Simulation summary

1. Hf-doped β-Ga<sub>2</sub>O<sub>3</sub> (C2/m, 2.5% of Ga sites substituted, 9.5×10²⁰ cm⁻³), periodic neutral impurity centers, 6 O in the first coordination shell, pristine r2SCAN lattice vectors, non-SOC calculation: HSE06 on r2SCAN geometries (remark: not checked against measurements) mean energy of the lowest Hf d level in the conduction band (above the valence band edge) 6.81 eV, bottom of the lowest Hf d level in the conduction band (above the valence band edge) 6.72 eV, top of the lowest Hf d level in the conduction band (above the valence band edge) 6.85 eV, filling of the lowest Hf d level in the conduction band 0.0 %, share on Hf of the lowest Hf d level in the conduction band 58 %